Computed values

compound & case & method & remark & result \\
\hline
a-In-Zn-O (cation ratio In:Zn = 2:1) & In atom (bonded to 6 O at 2.13 to 2.27 Å), sample 7, generated by quenching, no defect introduced & r²SCAN & such values missed their lab check, which had only other elements; a learned potential made the glass & quadrupole coupling C_Q of ¹¹⁵In 155 MHz; field-gradient asymmetry η 0.82 \\
amorphous In-Ga-Zn oxide (In:Ga:Zn = 2:3:1) & In atom (bonded to 6 O; 3.62 Å from the defect) at interstitial H (charge -1; as H on metal; nearest metals Ga at 1.7 Å, Zn at 1.7 Å, Ga at 2.5 Å, In at 3.5 Å and In at 3.6 Å) & LAK on r²SCAN geometries & such values missed their lab check, which had only other elements; a learned potential made the glass; usually not the lowest form at this charge; includes a lasting rearrangement of the glass; the sign means little, as η is near 1 & quadrupole coupling C_Q of ¹¹⁵In 184 MHz \\
In$_{2}$O$_{3}$ in the amorphous phase & In atom (bonded to 5 O; 2.83 Å from the defect) at interstitial H (charge -1; as a hydroxyl; nearest metals In at 2.5 Å, In at 2.6 Å, In at 2.8 Å, In at 2.9 Å and In at 3.0 Å) & HSE06 on r²SCAN geometries & such values missed their lab check, which had only other elements; a learned potential made the glass; it may ionize in a larger cell; metals trap two of the electrons, and in HSE06 such forms are almost never as stable as charge +1; includes a lasting rearrangement of the glass & quadrupole coupling C_Q of ¹¹⁵In -282 MHz \\
a-In-Ga-O (cation ratio In:Ga = 3:1) & In atom (bonded to 6 O at 2.18 to 2.36 Å), sample 8, generated by quenching, no defect introduced & HSE06 on r²SCAN geometries & such values missed their lab check, which had only other elements; a learned potential made the glass & quadrupole coupling C_Q of ¹¹⁵In -142 MHz \\
amorphous InGaZnO_x (In/Ga/Zn molar ratio 4/1/1) & In atom (bonded to 5 O at 2.08 to 2.27 Å), sample 5, generated by quenching, no defect introduced & HSE06 on r²SCAN geometries & such values missed their lab check, which had only other elements; a learned potential made the glass & quadrupole coupling C_Q of ¹¹⁵In -254 MHz \\
a-In-Ga-O (cation ratio In:Ga = 1:1) & In atom (bonded to 5 O; 3.45 Å from the defect) at an O vacancy holding one H (charge +1; as H on metal; the missing O was bonded to 1 In and 2 Ga; nearest metals Ga at 1.9 Å, Ga at 1.9 Å, In at 2.4 Å, In at 3.4 Å and Ga at 3.5 Å) & r²SCAN & such values missed their lab check, which had only other elements; a learned potential made the glass & quadrupole coupling C_Q of ¹¹⁵In 155 MHz; field-gradient asymmetry η 0.37 \\
amorphous InGaZnO_x (In/Ga/Zn molar ratio 3/2/1) & In atom (bonded to 5 O; 3.73 Å from the defect) at an O vacancy holding one H (charge -1; as H on metal; the missing O was bonded to 2 In, 1 Ga and 1 Zn; nearest metals Zn at 1.8 Å, Ga at 2.0 Å, In at 2.2 Å, In at 2.6 Å and In at 3.3 Å) & LAK on r²SCAN geometries & such values missed their lab check, which had only other elements; a learned potential made the glass; it may ionize in a larger cell; metals trap two of the electrons, and in HSE06 such forms are almost never as stable as charge +1; includes a lasting rearrangement of the glass; the sign means little, as η is near 1 & quadrupole coupling C_Q of ¹¹⁵In 239 MHz \\